Th<sub>3</sub>In<sub>2</sub> in P4/mbm, #127; DFT-r2SCAN; E<sub>form</sub> -0.29 eV/atom
SnBr<sub>2</sub> in Pnma, #62; rev-vdW-DF2; E<sub>form</sub> -0.80 eV/atom [experimental value: formation enthalpy = -266.3 kJ/mol (298 K)]
Lu2SiBr2 in P-3m1; HSE06+D3; E<sub>form</sub> -1.48 eV/atom
KCuZrTe<sub>3</sub> in Cmcm, #63; HSE06+D3; E<sub>form</sub> -0.94 eV/atom
CrNiB<sub>2</sub> in Amm2, #38; DFT-r2SCAN; E<sub>form</sub> -0.29 eV/atom
Rb2RhH5 in P4/mmm; DFT-r2SCAN; E<sub>form</sub> -0.31 eV/atom
CaP<sub>2</sub>O<sub>6</sub> in P1, #1; DFT-r2SCAN; E<sub>form</sub> -2.65 eV/atom [experimental value: CaP2O6 (amorphous): formation enthalpy = -587 kcal/mol, or -2.828 eV/atom (298 K)]
MgAuAl in Pnma, #62; DFT-PBE; E<sub>form</sub> -0.50 eV/atom
Ba<sub>3</sub>CaSb<sub>2</sub> in Immm, #71; r²SCAN+rVV10; E<sub>form</sub> -1.09 eV/atom
Na<sub>5</sub>As<sub>2</sub>H in R3m, #160; DFT-r2SCAN; E<sub>form</sub> -0.47 eV/atom
NaMgPb in P-62m, #189; DFT-r2SCAN; E<sub>form</sub> -0.22 eV/atom
MgZnAl in Amm2, #38; DFT-r2SCAN; E<sub>form</sub> -0.08 eV/atom